First-principles data

According to PW91, trigonal ordered Ga0.5Al0.5N in P3m1 (under uniaxial strain of +1% in the [1-100] direction) has a theoretical smallest direct gap of 2.858 eV. According to PET-MAD-S 1.6 (machine-learned potential), trigonal C5Si4Sn3 in P3m1 has a formation energy of 0.9 eV per atom. At the PET-OMat-S (machine-learned potential) level, tetragonal FeMnPb2Y2 in P-4m2 shows a volume of 24 Å³ per atom. According to DFT (PBE), K2NiF4-type La2NiO4 (remark: doubtful: it includes the strain energy of another functional's geometry) has a formation energy of -2.7 eV per atom. At the PET-OMat-S (machine-learned potential) level, CoRu2Cu in P-6m2 shows an elastic constant C44 of 91.24 GPa, a Poisson's ratio (Hill average) of 0.277, a longitudinal speed of sound in a polycrystal of 5.821 km/s, a transverse speed of sound in a polycrystal of 3.232 km/s and an elastic Debye temperature of 459.3 K. At the LAK level, cubic CsPbBr3 in Pm-3m (+1.5% shear strain between [001] and [110]) shows an electron effective mass of 0.26 electron masses. At the DFT-LDA level, ZnHgI4 in P-4m2 (-1.6% uniaxial strain along [100]) shows an energy relative to the unstrained cell of 0.986 meV/atom and a uniaxial stress, positive in tension of -0.566 GPa. At the revTPSS level, tetragonal Ge2Mo (-0.5% (001) biaxial strain) shows a density of states within about 0.2 eV of the Fermi level of 0.218 states/eV per atom and a mean Fermi velocity of 4.067 10⁵ m/s. At the DFT (PBEsol) level, hexagonal BeN2Si in P-6m2 (remark: doubtful: it includes the strain energy of another functional's geometry) shows a formation energy of -0.3 eV per atom. According to DFT (PBEsol), AsGa (same cell size and shape as GaP) has a mean distance to the nearest neighbour of 2.354 Å and a mean distance from the As site to its 4 nearest neighbours of 2.354 Å. At the MACE-MPA-0+D3(BJ) (machine-learned potential) level, PbTaSbO6 in F-43m shows a formation energy of -2.1 eV per atom. According to DFT-LDA, rhombohedral Ga2InO6Sc in R3 (-1% (0001) biaxial strain) (remark: doubtful) has a hole mass (harmonic mean over directions) of 2.268 m_e. According to PET-OMat-S (machine-learned potential), trigonal ordered Ge0.2Si0.8C in P3m1 (remark: without LO-TO splitting) has a highest zone-center phonon of 905 cm⁻¹. According to PBEsol+D3(BJ), orthorhombic Cd3In in Immm has a volume of 21 Å³ per atom. At the DFT (PBE) level, trigonal ordered Ga0.5Al0.5As in P3m1 (+1.2% (0001) biaxial strain) shows a hole mass (harmonic mean over directions) of 0.138 m_e, an energy relative to the unstrained cell of 3.030 meV/atom and a mean in-plane stress, positive in tension of 1.744 GPa. According to DFT (PBEsol), Cd5SeTe4 in R3m (+1.6% biaxial strain in the (0001) plane) has a strain normal to the (0001) plane of -1.336 %. According to DFT (PBE), rhombohedral C5Ta3Zr2 in R-3m has a density of states within about 0.2 eV of the Fermi level of 0.272 states/eV per atom. At the DFT (PBEsol) level, AsGa3N2Sb2 in Cm shows a mean distance from the As site to its first shell of neighbours of 1.973 Å. According to PET-MAD-S 1.6 (machine-learned potential), rhombohedral Au2In3Pd in R3m (remark: without LO-TO splitting) has a highest zone-center phonon of 174 cm⁻¹. At the r2SCAN meta-GGA level, monoclinic AgAsHgTe3 in Cc shows a density of 6.894 g/cm³, a mean distance to the nearest neighbour of 2.681 Å, a lattice constant a of 7.552 Å, a lattice constant b of 12.66 Å, a lattice constant c of 8.521 Å and a β of the conventional cell of 115.0 °. At the PET-OMat-S (machine-learned potential) level, orthorhombic CNa2TeZn2 in Pmm2 shows a formation energy of 0.0 eV per atom. At the PBE+D2 level, trigonal C2SiTi in P3m1 (-0.75% (0001) biaxial strain) shows a hole mass (harmonic mean over directions) of 0.550 m_e, an energy relative to the unstrained cell of 1.559 meV/atom and a mean in-plane stress, positive in tension of -2.697 GPa. At the DFT (PBE) level, MgCdGe2O6 in R3 shows a density of 5.739 g/cm³, a mean distance to the nearest neighbour of 1.953 Å, a lattice constant a of 5.117 Å, a lattice constant c of 14.47 Å and a mean distance from the Ge site to its 6 nearest neighbours of 1.941 Å. At the PBE+U level, FeMgO4Si olivine shows a formation energy of -2.8 eV per atom.